First-principles data

rev-vdW-DF2 predicts that the (10-10) hexagonal hafnium gallium nitride Hf2GaN surface in P63/mmc (film thickness 5.5 Å) has a density of states N(E) averaged over approximately EF ± 0.2 eV of 0.436 states/eV per atom.
hybrid DFT (HSE06) gives a (001) thin film of scandium niobium germanide ScNbGe (roughly 7 angstroms thick, using the ordered phase's crystallographic axes, outermost scandium atoms replaced by lanthanum) a density of states N(E) averaged over approximately EF ± 0.2 eV of 0.771 states/eV per atom.
DFT (r2SCAN) predicts that rhombohedral intermetallic CoPtNi3 in R3m has a density of states N(E) averaged over approximately EF ± 0.2 eV of 1.129 states/eV per atom, a spin polarization near EF of -74.63 % and a largest on-site spin moment of 1.953 μB.
r2SCAN+D3(BJ) gives the (10-10) rhombohedral vanadium molybdenum silicide V3Mo3Si2 surface in R32 (film thickness 3.9 Å) a density of states N(E) averaged over approximately EF ± 0.2 eV of 0.963 states/eV per atom.